Simulation summary

[hybrid DFT (HSE06)] epitaxial In0.5Al0.5As constrained to the in-plane lattice of its In0.5Ga0.5As(001) substrate, As atom (bonded to 2 Al at 2.48 Å and 2 In at 2.62 Å; 8.1 Å into the In0.5Al0.5As from the interface) in a stack (remark: one small model of the interface; the alloy is an ordered stand-in): arsenic partial atomic charge (IAO scheme, ground state) = -0.30 e